According to TASK, N-decorated O vacancy near the interface of amorphous SiO$_{2}$ on amorphous InGaZnO$_{4}$ (3.1 Å into the amorphous InGaZnO4 from interface 2) (remark: one site in one model; a metastable level in HSE06; the same calculation in HSE06 missed its lab check) has an E$_{t}$ − E$_{v}$ (0/-1), a-InGaZnO$_{4}$ of 1.02 eV.